First-principles data

r2SCAN gives the (1 1 1) surface of antifluorite Mg2Pb (thickness t = 15.9 Å) an electron affinity (EA) of 3.0 eV.
PBEsol predicts that a (11-20)-oriented slab of TlBiTe2 (roughly 11 Å in thickness, outermost Bi sites occupied by Sb) has an electron affinity (EA) of 4.4 eV.
HSE06+D3(BJ) gives the (11-20) surface of trigonal ordered Ga0.5Al0.5P0.5Sb0.5 (P3m1, trigonal) (thickness t = 8.2 Å) an electron affinity (EA) of 3.6 eV.
HSE06@PBE gives the (1 1 0) surface of zinc blende Si0.5Ge0.5 (F-43m, cubic) (hydrogen-terminated film, 11.7 Å thick) an electron affinity (EA) of 3.2 eV.
PBE predicts that the (0 0 1) surface of cubic SnOS (P2_13, cubic) (thickness t = 11.5 Å) has an electron affinity (EA) of 5.2 eV.
PW91 predicts that the (11-20) surface of rhombohedral CsCd4P3 (R-3m, rhombohedral) (thickness t = 10.9 Å) has an electron affinity (EA) of 3.7 eV.
PBE gives a (001)-oriented slab of TiO2 (around 9 Å in thickness) an electron affinity (EA) of 3.8 eV.
HSE06@PBE gives a (110)-oriented slab of HgTe (roughly 7 Å in thickness, outermost Te sites occupied by Se) an electron affinity (EA) of 4.8 eV.
r2SCAN gives the (11-20) surface of hexagonal LiNbO2 (P6_3/mmc, hexagonal) (thickness t = 5.7 Å) an electron affinity (EA) of 2.6 eV.
PBE predicts that the (11-20) surface of SnSi3 (R3m) (8.1 Å film, hydrogen-capped) has an electron affinity (EA) of 3.5 eV.
PBE+D3(BJ) predicts that the (10-10) surface of hexagonal Cd3Se2Te (P6_3mc, hexagonal) (thickness t = 3.8 Å) has an electron affinity (EA) of 3.8 eV.
RPBE gives the (1 0 0) surface of orthorhombic TiGeO4 (Cmmm, orthorhombic) (thickness t = 6.4 Å) an electron affinity (EA) of 4.9 eV.